Calculated properties

[rev-vdW-DF2] SF₄/(2×2)-O/Ru(0001) with a quarter monolayer of hcp-site O, coverage 0.99 per nm², intact (remark: at best metastable, as a reacted form is lower in r2SCAN+rVV10; a bond of the surface opens): shortest bond from adsorbate S to surface Ru = 2.37 Å
[RPBE] adsorbed H₂S on clean RuAl(110), coverage 1.00 per nm², intact (remark: at best metastable, as a reacted form is lower in r2SCAN+rVV10): shortest bond from adsorbate S to surface Ru = 2.35 Å
[vdW-DF2] adsorbed H₂S on clean RuO₂(110), coverage 0.85 per nm², intact (remark: at best metastable, as a reacted form is lower in r2SCAN+rVV10): shortest bond from adsorbate S to surface Ru = 2.55 Å